Task: estimate the r2SCAN result for N on O's site in HfO2 in Pca21 (charge +1, at a 3-fold site of O, C1 symmetry).
Answer: nitrogen–oxygen bond distance in the defect center 1.552 angstrom and net μ_spin 0 Bohr magnetons

Q: What does RPBE at r2SCAN's lattice give for a defect pair of magnesium incorporated on the hafnium sublattice and nitrogen incorporated on the oxygen sublattice in ordered Hf0.5Zr0.5O2 in #7 (polar o-phase, alternating Hf/Zr (001) layers, q = -1, 3-coordinate O site, defect point group C1)?
A: The nitrogen–oxygen bond distance in the defect center is 1.526 angstrom.

Q: What does PBEsol at r2SCAN's lattice give for Ga on Al's site next to N on O's site in α-Al2O3 in R-3c (charge +2, C1 symmetry)?
A: The nitrogen–oxygen bond distance in the defect center is 1.471 angstrom.